Computed values

| Compound | System | Method | Remark | Segregation energy at the most favorable site relative to the corresponding bulk CuAl₂ site, negative if segregating [eV] |
|---|---|---|---|---|
| interstitial N at the (211) twin boundary in θ-CuAl2 | 1.36 solute atoms per nm² | PBEsol | not checked against measurements; may include another fault beside the boundary | -0.24 |